DFT results

crystal	space group	system	theory	remark	lowest optical phonon at the zone centre (negative if imaginary) [cm⁻¹]
IrMgNiSc	F$\bar{4}$3m	-	vdW-DF-cx	-	142.8
In$_2$NP	P3m1	-1.5% equibiaxial strain in (0001)	r2SCAN meta-GGA	-	41.13
Cu$_4$Nb	I4/m	-	PET-OMat-S (machine-learned potential)	-	121.7
CdMg$_3$SSe$_2$Te	Amm2	-	r2SCAN meta-GGA	-	38.24
SrCaPt3Zn	R3m	-	HSE06 hybrid DFT	-	81.19
AlAs$_2$Ga$_3$Sb$_2$	P3m1	-3% (11$\bar{2}$0) biaxial strain, out-of-plane dimension fixed	r2SCAN meta-GGA	-	33.56
Pd3FeZn2	P4/mmm	-	HSE06 hybrid DFT	doubtful: the run may have ended in a false, metastable or unconverged electronic or spin state	-154.2
AuLuO	P4/nmm	-	SevenNet-l3i5+D3(BJ) (machine-learned potential)	-	39.09